Simulation summary

rev-vdW-DF2 gives the reaction SiHI* → SiH* + I* on Si-terminated ZrSi2(021) (axes c < a < b) (remark: this method missed its lab check) an activation barrier from the adsorbed reactant of 0.13 eV. scalar-relativistic r2SCAN gives an isolated neutral Mg–Re atom pair (lowest electronic state found, spin-unrestricted) an expectation value of S² (0.25 Å apart) of 0.76, an expectation value of S² (0.3 Å apart) of 0.76, an expectation value of S² (0.35 Å apart) of 0.76, an expectation value of S² (0.4 Å apart) of 0.76, an expectation value of S² (0.45 Å apart) of 0.75 and an expectation value of S² (0.5 Å apart) of 0.88. LAK on r2SCAN geometries gives an O atom (bonded to 1 In, 1 Ga and 1 Zn; 3.84 Å from the defect) at interstitial H (charge +1; as a hydroxyl; nearest metals Ga at 2.4 Å, Zn at 2.6 Å, In at 2.6 Å, Ga at 3.1 Å and Ga at 3.5 Å) in amorphous InGaZnO_x (In/Ga/Zn molar ratio 1/1/4) (remark: such values missed their lab check; a learned potential made the glass) a quadrupole coupling C_Q of ¹⁷O of 4.94 MHz. scalar-relativistic r2SCAN predicts that an isolated neutral He–Cd atom pair (lowest electronic state found, classical scattering by the repulsive part of the potential, Cd striking He at rest, by laboratory energy) (remark: not checked against measurements) has a nuclear stopping cross section (at 2909 eV) of 325 eV Å², a nuclear stopping cross section (at 8726 eV) of 482 eV Å², a nuclear stopping cross section (at 29085 eV) of 670 eV Å² and a nuclear stopping cross section (at 87256 eV) of 735 eV Å². r2SCAN+rVV10 on rescaled rev-vdW-DF2 geometries gives a single Ru-for-Si substitution in the terminating Co/Si plane of CoSi(100) (remark: the same calculation in rev-vdW-DF2 missed its lab check on pure metals; the slab may have a lower magnetic state) a segregation energy (from the like site 4.4 Å deep, negative if this site is favored) of -0.61 eV. scalar-relativistic r2SCAN gives an isolated neutral Si–Cl atom pair (lowest electronic state found) a highest occupied orbital energy (0.4 Å apart) of -5.99 eV, a highest occupied orbital energy (0.45 Å apart) of -5.67 eV, a highest occupied orbital energy (0.5 Å apart) of -4.88 eV, a highest occupied orbital energy (0.6 Å apart) of -5.19 eV, a highest occupied orbital energy (0.7 Å apart) of -3.54 eV and a highest occupied orbital energy (0.8 Å apart) of -2.26 eV. LC-ωPBE-D3(BJ)/SMD//B3LYP-D4 predicts that the aqueous cleavage of the Sn-O bond of Sn(OH)3-OSn(OH)3 (a cluster model of SnO2) by H3PO4 (3 further explicit waters, etchant at 1 mol/L, an alternative to the lowest path found, a path on which the metal first binds the new group) (remark: this method missed its lab check; the metal has fewer neighbors than in many solids, so may react far more easily than its film; the metal may hold too few waters; ωB97M-V's barriers on metals are below measured ones; forms with a further bridge, which can be much lower, were left out) has a Gibbs energy barrier at 25 °C (largest rise from the reactants or any minimum reached first) of 44.5 kJ/mol. DFT (PBEsol) predicts that wurtzite GaN with Lu on 8.33% of the cation sites ((0001) film at -2% biaxial strain, one quasi-random Ga44Lu4N48 cell, single domain) (remark: the same calculation in r2SCAN+rVV10 missed its lab check) has a piezoelectric constant d33,f of a clamped film (along its normal) of 1.69 pm/V. LDA on r2SCAN geometries predicts that glide on (111) with slip vector 1/6[11-2] in ZnS (F-43m) (in the glide set, with 10×10²⁰ free electrons per cm³) (remark: not checked against measurements) has a unstable stacking fault energy (relaxed only along the normal) of 868 mJ/m² and a fault energy after the whole slip (relaxed only along the normal) of 24.6 mJ/m². PBE0-D3(BJ)//ωB97X-D3(BJ) gives the gas-phase ion-pair formation e⁻ + ReF5 → ReF4⁺ + F⁻ + e⁻ (remark: not checked against measurements) a thermochemical threshold energy at 0 K of 10.50 eV. PBE0-D3(BJ)//ωB97X-D3(BJ) predicts that the gas-phase dissociation GaMe(PH3) → GaMe + PH3 (remark: not checked against measurements) has a bond dissociation energy at 0 K of 0.16 eV. harmonic transition-state theory on RPBE//rev-vdW-DF2 predicts that dissociation of adsorbed SiHCH2CHCH2 into adsorbed SiCH2CHCH2 and an adsorbed H atom on Si-terminated IrSi(011) (axes b < a < c) has a log10 of the forward rate constant in s⁻¹ (200 °C) of 11.2, a log10 of the forward rate constant in s⁻¹ (300 °C) of 11.6, a log10 of the forward rate constant in s⁻¹ (400 °C) of 11.8 and a log10 of the backward rate constant in s⁻¹ (300 °C, per site at unit coverages) of 8.1. r2SCAN+rVV10 predicts that one N2 molecule in fluorinated silicate glass (SiOF) containing 7 at.% F (Si36F8O68 cell) (at one cell's lowest site, centred 3.06 Å from the nearest atom of the undisturbed glass, closest contact N to F 3.04 Å, at rest) (remark: the glass is a bond-switching model) has a Bader charge of the molecule of 0.00 e, a bond length in the molecule of 1.111 Å, a largest displacement of an atom of the glass of 0.05 Å and a strain energy of the glass of 0.00 eV. RPBE//rev-vdW-DF2 predicts that the CHC(O)CHC(C)O* + O* → CC(O)CHC(C)O* + OH* step on the (211) surface of Rh (remark: not checked against measurements) has a reaction energy (each species adsorbed separately) of -0.77 eV. ωB97M-V//ωB97X-D3(BJ) predicts that gaseous FeCp(CO) (name: carbonyl(cyclopentadienyl)iron) (remark: spin-contaminated) has a Fe 3d share of the extra electron's orbital in the relaxed anion of 78 %, a Fe 4s share of the extra electron's orbital in the relaxed anion of 11 %, a C 2p share of the extra electron's orbital in the relaxed anion of 7 % and a root-mean-square radius of the extra electron's orbital in the relaxed anion of 1.3 Å. r2SCAN with semicore states gives an O atom (bonded to 1 In, 2 Ga and 1 Zn at 1.85 to 2.30 Å) in amorphous In-Ga-Zn oxide (In:Ga:Zn = 2:3:1) (defect-free, quenched sample 2) (remark: such values missed their lab check; a learned potential made the glass) a quadrupole coupling C_Q of ¹⁷O of -2.46 MHz. rev-vdW-DF2 predicts that Al(C2H5)2Cl adsorbed on the Al/Ni-terminated NiAl(110) surface has a shortest bond from adsorbate Al to surface Ni of 2.48 Å, a shortest bond from adsorbate Al to surface Al of 3.12 Å, a shortest bond from adsorbate Cl to surface Al of 2.37 Å, a longest Al-C bond length within the adsorbate of 2.00 Å, a longest C-C bond length within the adsorbate of 1.54 Å and a Al-Cl bond length within the adsorbate of 2.38 Å. r2SCAN+rVV10 gives the reaction [C4H9S]* + Hf(NEtMe)4 → NEtMe* + [C4H9S]Hf(NEtMe)3 (Hf(NEtMe)4 = tetrakis(ethylmethylamido)hafnium) at a full inhibitor layer of butanethiol (bound by BuSH + OH* → C4H9S* + H2O; 3.3 per nm²), less one molecule per cell, on amorphous HfO2 with 6.7 OH/nm² (1.19 nm² cell) (remark: not checked against measurements; one patch of a glass that a learned potential made) a reaction energy (from the separated reactants to the adsorbed products) of 0.29 eV. DFT (PBEsol) predicts that yttrium-doped wurtzite GaN (33.3% of cation sites) ((0001) film at -3% biaxial strain, one quasi-random Ga32Y16N48 cell) (remark: not checked against measurements) has a static permittivity perpendicular to c (at fixed strain) of 12.15 and a static permittivity along c (at fixed strain) of 14.00. r2SCAN on r2SCAN+rVV10 geometries predicts that one CO2 molecule in organosilicate glass (SiCOH) with 25% of its bridges as Si-CH2-Si (Si32C16O48H32 model) (at one cell's bottleneck, in a ring of 8 Si, 2 C and 6 O atoms, centred 2.06 Å from the nearest atom of the undisturbed glass, closest contact C to H 2.25 Å) (remark: not checked against measurements; the glass is a bond-switching model) has a barrier to permeation (highest point of the easiest path through the glass, relative to the free gas) of 0.85 eV and a barrier to diffusion (highest point of the easiest path through the glass, relative to the lowest site) of 1.08 eV. transition-state theory on r2SCAN+rVV10 predicts that one Ar atom in Al2SiO5 glass (at one cell's bottleneck, in a ring of 3 Al, 3 Si and 6 O atoms, centred 1.62 Å from the nearest atom of the undisturbed glass, closest contact Ar to O 2.43 Å) (remark: not checked against measurements; a learned potential made the glass; bonds of the glass change; uncertain by an order of magnitude or more; a real film may be far more permeable) has a log10 of the permeability in mol/(m s Pa) (that cell's, dilute gas, 25 °C) of -64.2, a log10 of the permeability in mol/(m s Pa) (that cell's, dilute gas, 200 °C) of -45.8, a log10 of the permeability in mol/(m s Pa) (that cell's, dilute gas, 400 °C) of -36.5 and a log10 of the permeability in mol/(m s Pa) (that cell's, dilute gas, 900 °C) of -27.0. optB88-vdW//rev-vdW-DF2 gives the reaction Ir(Cp)* + O* → Ir(cyclo[CCHCHCHCH])* + OH* on Ir(211) (remark: the same calculation in rev-vdW-DF2 missed its lab check) an activation barrier from the separately adsorbed reactants of 1.22 eV. transition-state theory on r2SCAN+rVV10 gives the reaction SiH2Cl2(g) + H* → SiH2Cl* + HCl(g) (exchange with a surface group; the two bonds swap partners) at a surface C atom on H-capped 4H-SiC(000-1) (0.98 nm² cell) (remark: not checked against measurements) a log10 of the rate of crossing the barrier in s⁻¹ (from the gas at 1 Torr, per free site, 1100 °C) of -6.5, a log10 of the rate of crossing the barrier in s⁻¹ (from the gas at 1 Torr, per free site, 1350 °C) of -5.1 and a log10 of the rate of crossing the barrier in s⁻¹ (from the gas at 1 Torr, per free site, 1600 °C) of -4.1. r2SCAN with semicore states gives a Zn atom (bonded to 4 O at 1.93 to 2.12 Å) in amorphous InGaZnO4 quenched at 270 K/ps (defect-free, quenched sample 7) (remark: such values missed their lab check; a learned potential made the glass) a quadrupole coupling C_Q of ⁶⁷Zn of 28.1 MHz.